DFT results

revPBE gives a v_V⁰ center in VTiO4 in P1 (36-atom cell) (remark: doubtful) an average DOS within approximately ±0.4 eV of the Fermi level of 0.129 states/eV per atom and a spin polarisation in the vicinity of the Fermi level of 56.48 %.

r2SCAN meta-GGA gives In5CuNi6 in Pmm2 an average DOS within approximately ±0.4 eV of the Fermi level of 0.478 states/eV per atom.